First-principles data

Calculations on rhombohedral CuAgBrI in R3m, no. 160 with MACE-MPA-0 (machine-learned potential) yield a volume of 29.6 Å³ per atom.

With PBE, we obtain for tetragonal LaPdNiGe2 in P4/nmm, no. 129 a volume of 18.7 Å³ per atom.

Calculations on ZrNiSi2 in Pmc21 with MACE-MPA-0 (machine-learned potential) yield a shear modulus (Hill average) of 63.32 GPa, a Young's modulus (Hill average) of 164.5 GPa, a Poisson's ratio (Hill average) of 0.299, a longitudinal speed of sound in a polycrystal of 6.216 km/s, a transverse speed of sound in a polycrystal of 3.328 km/s and an elastic Debye temperature of 449.1 K.

With r2SCAN, we obtain for orthorhombic scandium tantalate in Cmc2_1, no. 36 (under an applied pressure of 5 GPa) (remark: doubtful) a hole mass (harmonic mean over directions) of 2.467 m_e.